Computed values

compound; case; functional; remark; net growth per cycle (GPC) of Ru at 200 °C [atoms/nm²]; net growth per cycle (GPC) of Ru at 300 °C [atoms/nm²]; net growth per cycle (GPC) of Ru at 400 °C [atoms/nm²]
Ru thermal ALD on Ru(0001) with Ru(DMBD)(CO)3 as the precursor and HCHO as the co-reactant; doses: 10 Pa for 2 s then 100 Pa for 10 s, with 5 s purges, dmbd: 2,3-dimethylbutadiene; a mean-field microkinetic model on rev-vdW-DF2 (worse than guessing on published processes); "this model missed its lab check; the model has no sink for the precursor's carbon, so any that stays limits growth; no growth of Ru, with solid C favoured; that may be false, as this functional puts deposition too far uphill"; 0.00; 0.00; 0.0064